Calculated properties

We ran DFT-HSE06 on Ni6Sc2B [No. 225] (+1.6% [110] uniaxial strain) and found that its volume is 11.8 Å3/atom.